First-principles data

crystal, space group, theory, result
Ni2Rh4GaAl, P4/mmm, r2SCAN, average Bader volume of Ni 10.3 Å^3; average Bader volume of Rh 16.7 Å^3; average Bader volume of Ga 10.7 Å^3; average Bader volume of Al 5.2 Å^3
silver(II) sulfate (AgSO4), "P-1, no. 2", r2SCAN, average Bader volume of Ag 18.1 Å^3; average Bader volume of S 3.5 Å^3; average Bader volume of O 15.1 Å^3
C6H8Li2O4, P-1, r²SCAN+rVV10, average Bader volume of Li 3.1 Å^3; average Bader volume of H 7.1 Å^3; average Bader volume of C 7.1 Å^3; average Bader volume of O 16.4 Å^3
Li4UF8, "Pnma, no. 62", r²SCAN+U, average Bader volume of Li 2.9 Å^3; average Bader volume of U 15.4 Å^3; average Bader volume of F 14.2 Å^3
Ca2FeN2, "Pnma, no. 62", r2SCAN, average Bader volume of Ca 13.5 Å^3; average Bader volume of Fe 17.0 Å^3; average Bader volume of N 17.6 Å^3
Cs2YPaS4, "P2/m, no. 10", r²SCAN+rVV10, average Bader volume of Cs 35.1 Å^3; average Bader volume of Y 15.0 Å^3; average Bader volume of Pa 21.8 Å^3; average Bader volume of S 31.2 Å^3
LaY4Se6, Cmcm, r²SCAN+rVV10, average Bader volume of La 22.1 Å^3; average Bader volume of Y 15.8 Å^3; average Bader volume of Se 32.4 Å^3
Sn3(BF4)F5, "P2_1/c, no. 14", r²SCAN+rVV10, average Bader volume of Sn 21.6 Å^3; average Bader volume of B 1.0 Å^3; average Bader volume of F 14.4 Å^3
La3Co4Ga4, "I-43m, no. 217", r2SCAN, average Bader volume of La 22.9 Å^3; average Bader volume of Co 15.0 Å^3; average Bader volume of Ga 20.4 Å^3
Gd2Al, "Pnma, no. 62", r2SCAN, average Bader volume of Gd 23.0 Å^3; average Bader volume of Al 35.1 Å^3
Ba6N3Te, "P2_1/m, no. 11", r²SCAN+rVV10, average Bader volume of Ba 35.2 Å^3; average Bader volume of N 21.6 Å^3; average Bader volume of Te 53.3 Å^3
PdAu6Zn8, "R-3, no. 148", r2SCAN, average Bader volume of Pd 18.1 Å^3; average Bader volume of Au 22.2 Å^3; average Bader volume of Zn 13.6 Å^3
LaAu2Zn5, "Immm, no. 71", r2SCAN, average Bader volume of La 22.7 Å^3; average Bader volume of Au 24.7 Å^3; average Bader volume of Zn 15.5 Å^3
tantalum pentafluoride (TaF5), "C2/m, no. 12", r²SCAN+rVV10, average Bader volume of Ta 8.8 Å^3; average Bader volume of F 14.1 Å^3
C14H6Cl2F4N6, "P2_1/c, no. 14", r²SCAN+rVV10, average Bader volume of C 8.5 Å^3; average Bader volume of H 4.3 Å^3; average Bader volume of N 13.7 Å^3; average Bader volume of Cl 29.2 Å^3; average Bader volume of F 15.0 Å^3
Rh4Sb3Te5, "R3, no. 146", r2SCAN, average Bader volume of Rh 18.5 Å^3; average Bader volume of Sb 22.8 Å^3; average Bader volume of Te 25.4 Å^3